DFT results

formula; system; functional; remark; log10 of the uptake rate ratio of Si3N4 to SiO2 at 150 °C; log10 of the uptake rate ratio of Si3N4 to SiO2 at 250 °C; log10 of the uptake rate ratio of Si3N4 to SiO2 at 350 °C
amorphous Si3N4 (4.3 NH2 and 4.3 NH per nm²) relative to amorphous SiO2 (4.1 OH per nm²); "initial uptake of HfCl4 after the inhibitor trimethoxy(propyl)silane (100 Pa; a full layer wherever it stays), precursor partial pressure 10 Pa"; transition-state theory on rev-vdW-DF2//r2SCAN+rVV10 (no better than guessing on published processes); "this method missed its lab check on sticking probabilities; first steps on ideal surfaces, not a film's selectivity; one patch of a glass that a learned potential made; the slab has a lower form; this approach missed its lab check on selectivity; uptake on Si3N4 may be too high"; 0.1; 0.4; 1.0